First-principles data

| Compound | Symmetry | Method | Remark | Volume per atom [Å³/atom] |
|---|---|---|---|---|
| Li2TlAsTe4 | I-42m | LDA | doubtful: it relaxed to a cell whose proportions differ from the given one's by over 8% | 28.1 |
| CdHg3TeSSe2 | Amm2 | r²SCAN | - | 30.0 |